Calculated properties

## low-density amorphous InGaZnO₄ (5.24 g/cm³), O atom (bonded to 2 In and 1 Ga; 2.93 Å from the defect) at interstitial H (charge -1; as H on metal; nearest metals Zn at 1.7 Å, Zn at 1.8 Å, Zn at 3.5 Å, Ga at 3.6 Å and In at 3.7 Å)
HSE06 on r2SCAN geometries results
remark: such values missed their lab check; a learned potential made the glass; usually not the lowest form at this charge; includes a lasting rearrangement of the glass
electric quadrupole coupling constant C_Q of the O-17 nucleus: 4.99 MHz